At the transition-state theory on rev-vdW-DF2//r2SCAN+rVV10 level, the reaction O-H* + Hf(MeCp)2Me(OMe) → O-Hf(MeCp)2Me* + MeOH (Hf(MeCp)2Me(OMe) = methoxo(methyl)bis(methylcyclopentadienyl)hafnium) at a full inhibitor layer of (dimethylamino)trimethylsilane (bound by SiMe3(NMe2) + H* → SiC3H9* + C2H7N; 2.8 per nm²), less one molecule per cell, on OH-terminated amorphous SiO2 (4.1 OH nm⁻²) (1.45 nm² slab cell, gas phase at 10 Pa) (remark: not checked against measurements; an unconfirmed saddle; one patch of a glass that a learned potential made; the separated products may be too high; the slab has a lower form; with estimated vibrations) shows a base-10 logarithm of the per-site net rate in s⁻¹ at 150 °C, assuming no competing reactions of -5.4, a base-10 logarithm of the per-site net rate in s⁻¹ at 250 °C, assuming no competing reactions of -4.6 and a base-10 logarithm of the per-site net rate in s⁻¹ at 350 °C, assuming no competing reactions of -4.3. According to transition-state theory on optB88-vdW//r2SCAN+rVV10, the reaction O-[C3H9Si]* + MoOCl4 → O-MoOCl3* + [C3H9Si]Cl at a full inhibitor layer of (dimethylamino)trimethylsilane (bound by SiMe3(NMe2) + H* → SiC3H9* + C2H7N; 2.7 per nm²), less one molecule per cell, on amorphous Al2O3 with 7.2 OH per nm² (1.11 nm² cell, gas at 10 Pa) (remark: not checked against measurements; one patch of a glass that a learned potential made; the slab has a lower form; with estimated vibrations) has a base-10 logarithm of the per-site net rate in s⁻¹ at 250 °C, assuming no competing reactions of -1.0, a base-10 logarithm of the per-site net rate in s⁻¹ at 400 °C, assuming no competing reactions of -1.0 and a base-10 logarithm of the per-site net rate in s⁻¹ at 550 °C, assuming no competing reactions of -0.9. At the transition-state theory on rev-vdW-DF2//r2SCAN+rVV10 level, the reaction O-H* + HfCp2Me2 → O-Hf(C5H5)2Me* + CH4 (HfCp2Me2 = bis(cyclopentadienyl)dimethylhafnium) at a full inhibitor layer of aniline (bound by aniline + OH* → C6H6N* + H2O; 4.2 per nm²) on amorphous HfO2 with 6.7 OH per nm² (1.19 nm² cell, gas at 10 Pa) (remark: not checked against measurements; from a constrained structure, not a true saddle; one patch of a glass that a learned potential made; the final products' energy is unknown; with estimated vibrations) shows a base-10 logarithm of the per-site net rate in s⁻¹ at 150 °C, assuming no competing reactions of -68.3, a base-10 logarithm of the per-site net rate in s⁻¹ at 250 °C, assuming no competing reactions of -55.7 and a base-10 logarithm of the per-site net rate in s⁻¹ at 350 °C, assuming no competing reactions of -47.2. According to transition-state theory on ωB97M-V//r2SCAN+rVV10, the reaction N-H* + AlMe3 → N-AlMe2* + CH4 (AlMe3 = trimethylaluminium) on amorphous Si3N4 surface with 4.3 NH2 nm⁻² and 4.3 NH nm⁻² (1.16 nm² slab cell, gas phase at 10 Pa) (remark: r2SCAN+rVV10 missed its lab check on sticking probabilities; its edge-sharing tetrahedra may be unusually reactive; one patch of a glass that a learned potential made; the slab has a lower form) has a base-10 logarithm of the per-site net rate in s⁻¹ at 150 °C, assuming no competing reactions of -0.5, a base-10 logarithm of the per-site net rate in s⁻¹ at 250 °C, assuming no competing reactions of 1.9, a base-10 logarithm of the per-site net rate in s⁻¹ at 350 °C, assuming no competing reactions of 1.6 and a base-10 logarithm of the per-site net rate in s⁻¹ at 450 °C, assuming no competing reactions of 1.1. According to transition-state theory on rev-vdW-DF2//r2SCAN+rVV10, the reaction Hf(OtBu)4 → Hf(OtBu)3* + OtBu* (Hf(OtBu)4 = tetrakis(tert-butoxo)hafnium) at a full inhibitor layer of ethanol (bound by EtOH → C2H5O* + ½ H2; 6.7 per nm²), less one molecule per cell, on bare W(110) slab (1.48 nm² slab cell, gas phase at 10 Pa) (remark: not checked against measurements; a higher saddle may lie on the way; a product has no bond to the surface, and might desorb; an inhibitor lifts off the surface, over an unknown barrier; from a constrained structure, not a true saddle; includes a rearrangement of the surface; the inhibitors move aside, over an unknown barrier; the product can fall back, so it assumes a further step that takes 1 s; the reference layer relaxed to a lower form; with estimated vibrations) has a base-10 logarithm of the per-site net rate in s⁻¹ at 150 °C, assuming no competing reactions of -31.5, a base-10 logarithm of the per-site net rate in s⁻¹ at 250 °C, assuming no competing reactions of -29.6 and a base-10 logarithm of the per-site net rate in s⁻¹ at 350 °C, assuming no competing reactions of -28.3. At the transition-state theory on r2SCAN+rVV10 level, the reaction HexSH → C6H13S* + H* (HexSH = hexanethiol) on bare Ru(0001) slab (1.01 nm² slab cell, gas phase at 10 Pa) (remark: this method missed its lab check on sticking probabilities; an upper limit; no saddle was found) shows a base-10 logarithm of the per-site net rate in s⁻¹ at 150 °C, assuming no competing reactions of 4.4, a base-10 logarithm of the per-site net rate in s⁻¹ at 250 °C, assuming no competing reactions of 4.3, a base-10 logarithm of the per-site net rate in s⁻¹ at 350 °C, assuming no competing reactions of 4.3 and a base-10 logarithm of the per-site net rate in s⁻¹ at 450 °C, assuming no competing reactions of 4.3. At the transition-state theory on rev-vdW-DF2//r2SCAN+rVV10 level, the reaction Mo(CO)6 → Mo(CO)5* + CO* at a full inhibitor layer of butylphosphonic acid (bound by BuPO3H2 → PC4H10O3* + ½ H2; 5.9 per nm²), less one molecule per cell, on bare Mo(110) (1.54 nm² cell, gas at 10 Pa) (remark: not checked against measurements; from a constrained structure, not a true saddle; the final products' energy is unknown; the reference layer relaxed to a lower form; with estimated vibrations) shows a base-10 logarithm of the per-site net rate in s⁻¹ at 150 °C, assuming no competing reactions of -86.7, a base-10 logarithm of the per-site net rate in s⁻¹ at 250 °C, assuming no competing reactions of -70.8 and a base-10 logarithm of the per-site net rate in s⁻¹ at 350 °C, assuming no competing reactions of -60.0. At the transition-state theory on r2SCAN+rVV10 level, the reaction C2H5O* + H2O → EtOH + OH* at a full inhibitor layer of ethanol (bound by EtOH → C2H5O* + ½ H2; 4.7 per nm²) on bare Cu(111) slab (1.48 nm² slab cell, gas phase at 10 Pa) (remark: this method missed its lab check on layers' densities and losses; includes a rearrangement of the surface) shows a base-10 logarithm of the per-site net rate in s⁻¹ at 150 °C, assuming no competing reactions of 0.3, a base-10 logarithm of the per-site net rate in s⁻¹ at 250 °C, assuming no competing reactions of 1.4, a base-10 logarithm of the per-site net rate in s⁻¹ at 350 °C, assuming no competing reactions of 1.9 and a base-10 logarithm of the per-site net rate in s⁻¹ at 450 °C, assuming no competing reactions of 2.2.